DFT results

Compound; Symmetry; Case; Functional; Remark; Defect formation enthalpy ΔHf [eV]
NbW₂Mo₅; No. 139; neutral antisite Nb on the W sublattice, 32-atom cell, from the pure elements; HSE06; doubtful: it includes the strain energy of another functional's geometry; -0.38
Sc2Ge2Te5; R3m; neutral Ge vacancy (site 2 of 2), 36-atom cell, from the pure elements; r²SCAN+SOC; doubtful: it includes the strain energy of another functional's geometry; 0.17